First-principles data

| formula | system | method | remark | log10 of the net turnover frequency in s⁻¹ at 150 °C, neglecting competing reactions | log10 of the net turnover frequency in s⁻¹ at 250 °C, neglecting competing reactions | log10 of the net turnover frequency in s⁻¹ at 350 °C, neglecting competing reactions | log10 of the net turnover frequency in s⁻¹ at 450 °C, neglecting competing reactions |
|---|---|---|---|---|---|---|---|
| OH-terminated amorphous SiO₂ (4.1 OH nm⁻²) | reaction O-H* + MoOF4 → O-MoF4(OH)*, 1.45 nm² supercell, gas pressure 10 Pa | transition-state theory on r²SCAN+rVV10 | this method missed its lab check on sticking probabilities; one patch of a glass that a learned potential made; the product can fall back, so it assumes a further step that takes 1 s; the slab has a lower form; with estimated vibrations | -8.9 | -9.9 | -10.5 | -11.0 |